Computed values

When H interstitial (H_i) near the interface, o-HfO2(100) on a-SiO2 (d = 1.8 Å from interface 1 into a-SiO2, bonding: 1 O (q = +1), 1 Si (q = -1)) is calculated with r2SCAN meta-GGA (remark: one site in one model; shallow levels aren't counted), the stable charge state with the Fermi level at the VBM of orthorhombic HfO2 is 1 e and the favored charge state at E_F = E_C of orthorhombic HfO2 is -1 e.